DFT results

PET-OMat-S (machine-learned potential) gives Cd₅HgSTe₅ (P3m1) a Hill shear modulus of 13.49 GPa, a modulus of elasticity (Hill average) of 35.97 GPa, a C11 of 54.96 GPa, a C12 of 29.68 GPa, a C13 of 22.76 GPa and a C33 of 62.57 GPa.
MACE-MPA-0 (machine-learned potential) predicts that HfNiCuAl (F-43m) has a Hill shear modulus of 49.43 GPa, a modulus of elasticity (Hill average) of 133.7 GPa, a C11 of 187.7 GPa, a C12 of 132.1 GPa, a C44 of 72.65 GPa and a ν_H of 0.352.
Stillinger-Weber (force field) gives HgZnS2 (Pna21) a Hill shear modulus of 20.49 GPa, a modulus of elasticity (Hill average) of 55.98 GPa, a ν_H of 0.366, a longitudinal sound velocity v_l (polycrystalline) of 3.972 km s⁻¹, a shear sound speed (polycrystalline) of 1.827 km s⁻¹ and a Debye temperature (elastic) of 217.7 K.
GGA-PBEsol predicts that Ba₂SnPbO₆ (R3) has a Hill shear modulus of 32.32 GPa, a modulus of elasticity (Hill average) of 87.00 GPa, a highest Γ-point phonon frequency of the simulation cell of 565.0 cm⁻¹, an energy relative to the composition-weighted average of BaSnO₃ and BaPbO₃ in their R-3 forms of 1.397 meV/atom, a ν_H of 0.346 and a longitudinal sound velocity v_l (polycrystalline) of 4.439 km s⁻¹.
GGA-PBEsol predicts that Pb₇SnTe₈ (P4/mmm) has a Hill shear modulus of 27.51 GPa, a modulus of elasticity (Hill average) of 68.64 GPa, a C11 of 126.8 GPa, a C12 of 5.59 GPa and a C13 of 3.92 GPa.
GGA-PBEsol gives InGa₂AlSb₄ (P3m1) a Hill shear modulus of 25.47 GPa, a modulus of elasticity (Hill average) of 64.98 GPa, a C11 of 84.64 GPa, a C12 of 33.63 GPa, a C13 of 24.45 GPa and a C33 of 100.7 GPa.
PET-MAD-S 1.6 (machine-learned potential) predicts that In₂Ga₂SbAs₃ (C2) has a Hill shear modulus of 30.27 GPa, a modulus of elasticity (Hill average) of 76.63 GPa, a highest Γ-point phonon frequency of the simulation cell of 243.0 cm⁻¹, an energy relative to the composition-weighted average of InGaAs₂ and InGaSb₂ in their I-42d forms of 15.09 meV/atom, a ν_H of 0.266 and a Vickers hardness (empirical model) of 4.571 GPa.
MACE-MPA-0 (machine-learned potential) gives Ba₂AuO₂Br (R-3m) a Hill shear modulus of 11.58 GPa, a modulus of elasticity (Hill average) of 31.37 GPa, a C11 of 55.77 GPa, a C12 of 32.08 GPa, a C13 of 24.81 GPa and a C33 of 50.41 GPa.